[r²SCAN] Cu3AsS4 in P-43m, P substituting for As, 1 in 4: density of states N(E) averaged over approximately E_F ± 0.4 eV = 0.341 states/eV per atom
[GGA-PBEsol] TaNbCo3Cu in Amm2: density of states N(E) averaged over approximately E_F ± 0.4 eV = 1.347 states/eV per atom
[r²SCAN] trigonal Nb10Si7 in P-31m: density of states N(E) averaged over approximately E_F ± 0.4 eV = 0.466 states/eV per atom
[optB88-vdW] trigonal HfOsAs in P31m, neutral osmium monovacancy, 27-atom cell: density of states N(E) averaged over approximately E_F ± 0.4 eV = 0.422 states/eV per atom